Computed values

According to transition-state theory on r2SCAN+rVV10, the reaction Zr(NMe2)4 → C8H23N4Zr* + H* (by C-H scission, on the surface's metal atoms; Zr(NMe2)4 = tetrakis(dimethylamido)zirconium) at a full inhibitor layer of acetic acid (bound by AcOH → C2H3O2* + ½ H2; 5.6 per nm²) on bare (100) face of TiN (lateral cell area 1.78 nm², under 10 Pa of gas) (remark: not checked against measurements; from a constrained structure, not a true saddle; its electronic state is in doubt; with estimated vibrations) has a log10(ν / s⁻¹) of the reaction out of the adsorbed state at 250 °C of 7.4 and a log10 of the first-order rate constant for reaction of the adsorbed species, in s⁻¹, at 250 °C of -20.5.
At the ωB97M-V//r2SCAN+rVV10 level, HI on β-Si<sub>3</sub>N<sub>4</sub>(0001) with surface coverages of 6.0 NH<sub>2</sub>/nm² and 6.0 NH/nm² (coverage 0.67 per nm², reacted: split into I (unbound) and H (on N), 1 I-H bond opened) (remark: not checked against measurements; other products may be lower) shows an E<sub>ads</sub> for reactive adsorption from the gas phase (negative if exothermic) of -1.18 eV.
At the ωB97M-V//r2SCAN+rVV10 level, the ligand transfer F* + HCl → Cl* + HF, which hands Cl to a top Ga atom (originally bonded to 5 F) on GaF3(01-12) at its fivefold site (2.01 nm² cell) (remark: r2SCAN+rVV10 missed its lab check on barriers; a higher saddle may lie on the way; no saddle was found; the ligand ends on another atom) shows a barrier height measured from the initial state of the reaction path of 0.77 eV.
At the HSE06 level, an oxygen vacancy in a stack of (010)-oriented monoclinic HfO<sub>2</sub> between two TiN(001) electrodes (interface 2, m-HfO<sub>2</sub> side, 7.2 Å from the electrode's surface plane, site bonded to 3 Hf, 9.4×10¹³ /cm²) (remark: one site in one model) shows a defect charge q for the Fermi level at that of the electrode of 0.00 e, a Bader electron transfer from the defect to the electrode of 0.00 and a shortest cross-vacancy Hf-Hf distance of 3.27 Å.
At the r2SCAN+rVV10 level, PH3 adsorbed on diamond(100)-(2×1), with one H on each dimer atom (coverage 0.99 per nm², intact) shows a shortest nonbonded P···H distance between adsorbate P and surface H of 2.79 Å and a largest change in P–H bond distance upon adsorption of 0.002 Å.
At the scalar-relativistic r2SCAN level, a pair of neutral Te and W atoms in vacuum (lowest-energy spin-unrestricted solution found) shows a N<sub>α</sub> − N<sub>β</sub> at R = 0.4 Å of 2, a N<sub>α</sub> − N<sub>β</sub> at R = 0.5 Å of 2, a N<sub>α</sub> − N<sub>β</sub> at R = 0.6 Å of 0.00, a N<sub>α</sub> − N<sub>β</sub> at R = 0.7 Å of 0.00, a N<sub>α</sub> − N<sub>β</sub> at R = 0.8 Å of 0.00 and a N<sub>α</sub> − N<sub>β</sub> at R = 0.9 Å of 0.00.
At the RPBE level, a 2-atom Rh cluster on Ru(0001), with a full layer of H in fcc hollows (lowest form found, including any reaction with the surface) (remark: the same calculation in r2SCAN+rVV10 missed its lab check; it reacts with the surface, and a lower structure may well be missing) shows an energy gain per atom on clustering of isolated adatoms (positive if clustering is favourable) of 0.43 eV, an E/atom above the bulk metal of 1.02 eV and an average energy per atom needed to remove all atoms of the cluster from the surface to vacuum as free atoms of 3.96 eV.
At the HSE06 on r2SCAN geometries level, an O atom (neighbours Ga at 1.83 Å (which has 4 O), Ga at 1.90 Å (4 O), Ga at 2.01 Å (4 O); 2.27 Å from the defect) at an O vacancy holding one H (charge +1; as H on metal; the missing O was bonded to 3 Ga; nearest metals Ga at 1.8 Å, Ga at 1.8 Å, Ga at 2.2 Å, Ga at 3.5 Å and Ga at 3.9 Å) in amorphous In-Ga oxide (In:Ga = 1:5) (remark: such values missed their lab check; a learned potential made the glass) shows a ¹⁷O quadrupolar coupling constant C_Q of 5.68 MHz and an electric-field-gradient (EFG) asymmetry η of 0.61.